First-principles data

When one sulfur atom introduced into the amorphous Ti$_{35}$Si$_{22}$N$_{43}$ structure (mean across supercells) is calculated with r²SCAN (remark: not checked against measurements; a site's energy may be too low, if the glass itself settled; a most stable site has a host atom moved to another place, and a lower one may have been missed; the glass itself settled at a site, which makes this unsure; the glass itself settled at a saddle, which makes this unsure; a learned potential made the glass), the ΔE$_{ZPE}$ for the activation energy of diffusion is -0.01 eV.